Calculated properties

compound & symmetry & functional & result & measured \\
\hline
BeK2O8S2 & P-4 & DFT-HSE06 & energy of formation -1.90 eV/atom & BeK2O8S2 (phase not stated): formation enthalpy = -2672.3 kJ/mol (298 K) \\
CsCuF3 & C2/c & DFT-r2SCAN & volume 18.2 Å³/atom & - \\